r²SCAN+rVV10 predicts that a substrate-free ZrO2 film 6 cation layers thick, cut parallel to the (101) plane of the tetragonal P42/nmc crystal (indexed on a 3.6 × 3.6 × 5.2 Å cell, with 2 H2O taken up on each face, doped with 1 Ti for Zr per 45 Å² cell, dopants in the outermost cation layer) (remark: not checked against measurements; sensitive to the arrangement of H; the k-mesh can miss a band edge) has an ionization energy of the surface near the dopants of 7.11 eV, an IE (face away from the dopants) of 6.87 eV, an electron affinity of the surface near the dopants of 3.42 eV, an electron affinity E_ea of the film face away from the dopants of 3.17 eV and a calculated energy band gap (counting any surface states) of 3.70 eV. TASK on r²SCAN geometries gives cubic BN (F-43m) with a 1.56% Cd fraction on the B sublattice (1.3×10²¹ cm⁻³) (periodic array of neutral dopants, at the undoped r2SCAN lattice, no spin-orbit coupling) (remark: not checked against measurements; the valence band edge is ill-defined) a calculated band-centre energy of the second-lowest minority-spin gap-state band, referenced to the VBM of 0.74 eV, a calculated second-lowest minority-spin in-gap impurity band bottom relative to the VBM of 0.63 eV, a calculated top of the second-lowest in-gap impurity band (minority spin) vs. VBM of 0.84 eV, a filling of the second-lowest minority-spin impurity band in the gap of 51 %, a Cd weight of the second-lowest minority-spin in-gap impurity band of 20 % and a weight of the second-lowest minority-spin in-gap impurity band on the atoms neighboring Cd of 42 %. a mean-field microkinetic model on RPBE//rev-vdW-DF2 (worse than guessing on published processes) predicts that thermal ALD of Mo on Mo(110) from MoH2(EtCp)2, then CH3CH(CH3)OH (doses: 10 Pa for 2 s then 100 Pa for 10 s, with 5 s purges) (remark: this model missed its lab check; the precursor already loosens a ligand as it lands; the model has no sink for the precursor's carbon, so any that stays limits growth; no growth of Mo, with solid Mo2C favoured; that may be false, as this functional puts deposition too far uphill) has a net per-cycle Mo growth at 200 °C of 0.012 atoms/nm². r²SCAN+rVV10 predicts that a single NH3 molecule interacting with a perfect freestanding hexagonal SiO2 bilayer (at the transition state for passing through) has an opening enlargement, mean lateral displacement of the nearest Si atoms away from the guest of 0.03 Å and an opening enlargement, mean lateral displacement of the nearest O atoms away from the guest of 0.07 Å. rev-vdW-DF2 predicts that the reaction Si2H6* → SiH3SiH2* + H* on Si-terminated IrSi(011) (axes b < a < c) precovered with 4.4 PF3 per nm² (1.57 nm² cell) (remark: this method missed its lab check on clean surfaces' barriers; the saddle has no imaginary mode on a rigid slab) has a forward activation barrier from the adsorbed reactant of 0.15 eV. r²SCAN gives Cu on B's site in cubic BAs (space group F-43m) (net spin 2 μB at charge 0 and 1 μB at charge -1) (remark: the spin is unsure; this method missed its lab check) a (0/−) thermodynamic transition level above the valence band edge of 0.32 eV and a (0/−) thermodynamic transition level below the conduction band edge of 1.05 eV. HSE06 gives Li on the Zn site paired with N on the Se site in cubic ZnSe (in its lowest form at each charge) (remark: not checked against measurements) a shift of the defect formation energy on -1.5% hydrostatic volume change, q = -1, Fermi level pinned at the valence band maximum of -127 meV, a shift of the defect formation energy on +1.5% hydrostatic volume change, q = -1, Fermi level pinned at the valence band maximum of 105 meV, a ΔE_f at -2% biaxial strain in the (001) plane, lowest-energy defect orientation, q = -1, E_F = E_VBM of -217 meV, a ΔE_f at +2% biaxial strain in the (001) plane, lowest-energy defect orientation, q = -1, E_F = E_VBM of 10 meV, a formation energy at -1% strain under [110] uniaxial stress relative to the unstrained crystal, charge state -1, energetically most favourable orientation, Fermi level at the valence band maximum of -87 meV and a formation energy at +1% strain under [110] uniaxial stress relative to the unstrained crystal, charge state -1, energetically most favourable orientation, Fermi level at the valence band maximum of -5 meV. r²SCAN gives Mo on Al's site in wurtzite AlN (space group P63mc) (net spin 4 μB at charge -1 and 5 μB at charge -2) (remark: this method missed its lab check) a (−/2−) thermodynamic transition level above the valence band edge of 4.50 eV and a (−/2−) thermodynamic transition level below the conduction band edge of 0.40 eV. r²SCAN + harmonic transition-state theory gives a Si dangling bond with mixed back-bonding (two O, one Si) near SiO2-covered Si(001), model 2 (0.9 Å into the amorphous SiO2 from interface 1, total charge 0, reaction: Si-H + NH3 → Si-NH2 + H2) (remark: one path at one site in one model; only H's modes are counted; no tunnelling; not checked against measurements) a hydrogen-to-deuterium isotope effect on the forward reaction rate at 125 °C of 4.9, a hydrogen-to-deuterium isotope effect on the forward reaction rate at 400 °C of 2.7, a hydrogen/deuterium rate ratio of the back reaction at 125 °C of 2.4 and a hydrogen/deuterium rate ratio of the back reaction at 400 °C of 2.1. RPBE ΔSCF on r²SCAN+rVV10 geometries predicts that an N atom (bonded to 5 Ta of the surface) of adsorbed atomic N on bare Ta(110) surface (coverage 0.81 per nm²) has a binding energy of the N 1s photoemission line (zero at the Fermi level, calibrated using one measured line) of 397.19 eV. r²SCAN predicts that P on the Si site paired with S on the C site in 4H-SiC (space group P6_3mc) (4H polytype, charge +1, Cs symmetry, local vibrational mode: the highest of 3, mostly of atoms other than the defect's P, in a phonon gap) (remark: its lab check passed, but had no case like this) has a harmonic wavenumber ν̃ of 691 cm-1 and a harmonic frequency with ¹³C replacing one ¹²C atom 1.80 Å from the defect's P of 671 cm-1. ωB97M-V//r²SCAN+rVV10 gives the reaction Sr(CF3COO)* + F* → Sr vacancy + SrF(CF3COO)(g) at a top Sr atom (originally bonded to 7 F) on (111) SrF2 (1.29 nm² cell) (remark: not checked against measurements) an etch product desorption energy of 6.41 eV. PBEsol ΔSCF on r²SCAN+rVV10 geometries predicts that a surface Si atom (bonded to 2 Si, and to 2 O of the adsorbate; 0.9 Å above the adsorbate-free surface's top heavy atom) beside intact adsorbed RuO4 on Si(110), with one H on each top Si atom (coverage 0.80 per nm²) (remark: its lab check passed, but had no case like this; at best metastable, as a reacted form is lower; a bond of the surface opens) has a Si 2p3/2 core-level binding energy (CLBE, from the surface's pre-adsorption vacuum level, aligned to one measured peak) of 105.45 eV and a Si 2p3/2 CLS relative to the substrate component of 1.42 eV. RPBE on r²SCAN geometries predicts that vacancy-mediated Fe diffusion in TiRu (space group Pm-3m) (on Ti's site, paired with a vacancy of Ti) (remark: not checked against measurements; an upper bound; activation energies built on it missed their lab check) has a migration energy for three-dimensional diffusion of 2.44 eV and a highest saddle-point energy for solute jumps, relative to the most stable solute–vacancy pair of 2.17 eV. RPBE//rev-vdW-DF2 predicts that the reaction Rh(acac)(cod)* → Rh(CH3C(O)CHC(CH2)O)(cod)* + H* on Rh(211) precovered with 7.9 NH per nm² (1.78 nm² cell, acac: acetylacetonate, cod: 1,5-cyclooctadiene) (remark: the reactant is unbound in this method, so this means little) has a forward activation barrier from the adsorbed reactant of 1.37 eV. r²SCAN-D4//ωB97X-D3(BJ) (ωB97X-V for some structures) predicts that the reaction Mo(N(CH3)2)4(g) + Si2H6(g) → Mo(N(CH3)2)3(SiH3)(g) + SiH3N(CH3)2(g) (remark: not checked against measurements) has a H(TS) − H(separated reactants) at 298 K on the triplet (S = 1) surface of 92.4 kJ mol⁻¹. r²SCAN predicts that Rh migration by the vacancy mechanism in TiAl3 (space group I4/mmm) (starting from Rh on Al's site and a vacancy of Al, whose lowest pair has Rh moved to Ti's site) has a Bader charge of Rh in the lowest-energy configuration of -2.42 e, a magnetic moment of Rh in the lowest-energy state of 0 μ_B, a relaxation volume in the lowest-energy state of -6.4 Å^3, a shortest Rh-Al distance in the lowest-energy state of 2.54 Å and a shortest Rh-Ti distance in the lowest-energy state of 2.75 Å. r²SCAN gives B on the Ga site paired with a native N interstitial in hexagonal GaN (charge +2, Cs symmetry, local vibrational mode: the 9th highest of 11, in a phonon gap) an angle of the mode eigenvector to the crystallographic c axis at the defect's nitrogen atom of 9 °. RPBE//r²SCAN+rVV10 predicts that the etch step (*Ge)SiI3 + H2O(g) → *GeH + SiI3(OH)(g) (H2O breaking the last Si-Ge back bond) on Ge(111), with one H on each top Ge atom (1.25 nm² cell) (remark: not checked against measurements) has an E_ads of the reactant (negative if bound) of 0.09 eV, an E_rxn (non-interacting products minus non-interacting reactants) of -0.94 eV, a reaction energy from separated reactants to adsorbed products of -0.73 eV and a desorption energy E_des of the volatile product of -0.21 eV. r²SCAN+rVV10 gives non-polar orthorhombic (Pbcn) HfO2 with Ca on 6.25% of the cation sites and Nb on 12.5% of the cation sites (stress-free, one quasi-random Hf26Nb4Ca2O64 cell) (remark: not checked against measurements) an energy difference from the polar Pca2_1 phase, E − E(Pca2_1) of 51.0 meV per formula unit. r²SCAN gives the Mn-Mn pair (Mn on Al's site) in AlRu (space group Pm-3m) (CsCl type structure, 108-site supercell) (remark: not checked against measurements; the lone Mn would take another site where the host is poor in Ru) a binding energy (most stable structure identified, positive for attraction and negative for repulsion) of -0.004 eV. DD-PBE0 on HSE06 geometries predicts that Pd on the Mg site in periclase (MgO) (charge -1, spin 1/2, about D4h symmetry) has a total magnesium spin population of 0.00 electrons, a total oxygen spin population of 0.20 electrons and a total palladium spin population of 0.80 electrons. r²SCAN+rVV10 on r²SCAN geometries predicts that the recoil ejection of AlH from the surface of initially bare Al(111), then modified (added H: 10.9 per nm²) (kick along the outward normal to the group AlH as a whole, which has 3 Al-Al and 3 Al-H bonds to the surface and whose Al lies 1.58 Å below the highest atom, 0.83 nm² cell at 0 K) (remark: the same calculation in r2SCAN missed its lab check on differences between elements' cohesive energies) has a neutral AlH removal energy at frozen geometry of 4.81 eV. HSE06 (relaxed in HSE06) predicts that interstitial O in amorphous InGaZnO4 (cooled at 270 K/ps) (mean over sites) (remark: a learned potential made the glass; not checked against measurements; it may sooner change its charge at most sites; a lower hop is often missed) has a lowest single-hop barrier (charge 0, the O-O bond passes to another pair of O) of 1.43 eV.